Task: estimate the PBE result for chalcopyrite MgSiAs2.
Answer: V/N 24.1 Å^3/atom

Task: estimate the PET-OMat-S (machine-learned potential) result for Hf4NbN5 (I4/mmm, no. 139).
Answer: formation energy -1.65 eV atom⁻¹

Task: estimate the revPBE+D3(BJ) result for alpha′-Ag3In.
Answer: lowest zone-center optical phonon frequency (negative if imaginary) 108.7 1/cm

Q: What does PBE give for SnSi2CGe2 (Imm2, no. 44) (+1.2% (010) biaxial strain)?
A: The lattice constant a is 3.883 Å, the lattice parameter b is 11.25 Å, the lattice constant c is 5.484 Å, the theoretical density is 4.605 g/cc, the mean nearest-neighbor separation is 2.145 Å and the shortest C–neighbor distance in the first coordination shell is 1.897 Å.